We ran HSE06 (partly with r2SCAN force constants) + T-matrix and Boltzmann transport on Na on C's site in 4H-SiC [P63mc] (4H polytype, hexagonal (h) C site, charge +2, 1 unpaired electron, Na relaxed off the site, like an interstitial beside a vacancy, no free-carrier scattering, 1e20 defects/cm³, 300 K, relaxation-time approximation) (remark: the same calculation in r2SCAN missed its lab check on dopants that give free carriers; the defect's scattering is probably a little low; leaves out scattering by the defect's spin or reorientation; may not be converged in the phonon mesh; from a small supercell, whose images affect the defect strongly; rough, as a distortion around the defect is nearly unstable) and found that its vibrational frequency below which modes carry 50% of the phonon heat flux is 3.5 THz and its mean free path below which phonons carry 50% of the heat is 440 nm.

When Br on the O site in indium gallium zinc oxide [R3m, no. 160] (ordered model, (1 Ga + 3 Zn)-coordinated O site, charge +1, no free-carrier scattering, 1e20 defects/cm³, 300 K, relaxation-time approximation) is calculated with HSE06 (partly with r2SCAN force constants) + T-matrix and Boltzmann transport (remark: the same calculation in r2SCAN missed its lab check on dopants that give free carriers; the defect's scattering is probably a little low; the real, disordered material conducts heat much less well), the vibrational frequency below which modes carry 50% of the phonon heat flux is 1.3 THz and the mean free path below which phonons carry 50% of the heat is 210 nm.

When Co at an interstitial site in cubic boron arsenide (charge +1, 2 unpaired electrons, no free-carrier scattering, 1e20 defects/cm³, 300 K, relaxation-time approximation) is calculated with HSE06 (partly with r2SCAN force constants) + T-matrix and Boltzmann transport (remark: the same calculation in r2SCAN missed its lab check on dopants that give free carriers; leaves out scattering by the defect's spin or reorientation; from a small supercell, whose images affect the defect strongly), the vibrational frequency below which modes carry 50% of the phonon heat flux is 2.6 THz and the mean free path below which phonons carry 50% of the heat is 540 nm.